Calculations on the gas-phase ligand exchange SiH2Cl2 + BH3 → SiH3Cl + BH2Cl with ωB97M-V//ωB97X-D3(BJ) (remark: not checked against measurements) yield an enthalpic barrier at 298 K from infinitely separated reactants along the singlet reaction path of 41.7 kJ/mol.

With ωB97M-V//ωB97X-D3(BJ), we obtain for WOCl4 + SiHCl3 → WO(SiCl3)Cl3 + HCl (silylation, gas phase) (remark: not checked against measurements) an enthalpic barrier at 298 K from infinitely separated reactants along the singlet reaction path of 157.9 kJ/mol.

Calculations on the gas-phase reaction Ru(MeCp)(dmpd) + H2 → Ru(MeCp)H + Hdmpd (dmpd: 2,4-dimethylpentadienyl) with r2SCAN-D4//PBE0-D3(BJ) (remark: not checked against measurements; the saddle lies below the separated products; oxidative addition wasn't searched) yield a single-step enthalpy of the transition state relative to separated reactants at 298 K of 162.3 kJ/mol.

With r2SCAN-D4//PBE0-D3(BJ), we obtain for the gas-phase reaction SiMe(NMe2)3 + H2O → Si(NMe2)3(OH) + CH4 (remark: not checked against measurements; the barrier from the reactants' complex may be much higher) a single-step enthalpy of the transition state relative to separated reactants at 298 K of 179.0 kJ/mol.

With ωB97M-V//PBE0-D3(BJ), we obtain for the gas-phase reaction InMe2Cl + HF → InMeFCl + CH4 (remark: not checked against measurements; the barrier from the reactants' complex may be much higher) a single-step enthalpy of the transition state relative to separated reactants at 298 K of 27.1 kJ/mol, an apparent Gibbs free energy barrier of the single step at 298 K and 1 bar, relative to infinitely separated reactants of 66 kJ/mol, an apparent Gibbs free energy barrier of the single step at 500 K and 1 bar, relative to infinitely separated reactants of 93 kJ/mol and an apparent Gibbs free energy barrier of the single step at 700 K and 1 bar, relative to infinitely separated reactants of 121 kJ/mol.

Calculations on the gas-phase reaction SiH2Me2 + NH3 → SiH2Me(NH2) + CH4 with PBE0-D3(BJ) (remark: not checked against measurements; the barrier from the reactants' complex may be much higher) yield a single-step enthalpy of the transition state relative to separated reactants at 298 K of 193.7 kJ/mol and a ΔS^‡ of the elementary step at 298 K and 1 bar, vs. separated reactants of -134 J/(mol K).

With ωB97M-V//ωB97X-D3(BJ), we obtain for the gas-phase reaction HfCp2Cl2 + B(OH)(OSiH3)2 → Hf(OB(OSiH3)2)Cp2Cl + HCl (second reactant: a molecular model of boron's hydroxyl; surface modeled: silica) (remark: not checked against measurements) an enthalpic barrier at 298 K from infinitely separated reactants along the singlet reaction path of 18.5 kJ/mol.

Calculations on the gas-phase reaction ZnMe(StBu) → ZnMe(SH) + Me2C=CH2 with ωB97M(2)//PBE0-D3(BJ) (remark: not checked against measurements) yield a ΔH‡_298K for a single step of 242.6 kJ/mol.